DFT results

When a freestanding (101)-oriented rutile SnO2 (P42/mnm) film 7 cation layers thick (bare) is calculated with r2SCAN+rVV10 (remark: not checked against measurements), the surface stress along the cell's 4.75 Å edge (positive if tensile) is 2.93 N/m, the surface stress perpendicular to the cell's 4.75 Å edge (positive if tensile) is 3.19 N/m and the magnitude of the shear surface stress along the cell's 4.75 Å edge is 0.00 N/m.